Simulation summary

Al substituting for Cu at the coincidence interface of Al-terminated θ-CuAl2(001) with N-terminated WC-type TaN(0001), one antisite atom per 1.08 nm², matched at 3:15 surface cells, rotated by 15°, TaN strained by 0.1% and -3.7% | DFT (r2SCAN) (remark: this method missed its lab check; an idealized interface, with no sites tried inside the TaN; the conductor would break within itself first; the fracture surfaces are metastable) | change in work of separation per antisite atom from the Rice–Wang model, antisite on the CuAl2 fracture surface, negative for embrittlement -0.07 eV | change in work of separation normalised per unit area, antisite on the CuAl2 fracture surface -0.01 J m⁻²
Si substituting for Ti at the coincidence interface of C54 TiSi2(001) with N-terminated wurtzite AlN(000-1), one antisite atom per 0.79 nm², matched at 4:9 surface cells, rotated by 0.1°, AlN strained by 2.5% and 1.9%, with a the shortest axis and c the longest | DFT-PBEsol (remark: the same calculation in r2SCAN missed its lab check; an idealized interface, with no sites tried inside the AlN; the fracture surfaces are metastable; may depend strongly on the coverage; the conductor would break within itself first) | change in work of separation per antisite atom from the Rice–Wang model, antisite on the TiSi2 fracture surface, negative for embrittlement -1.32 eV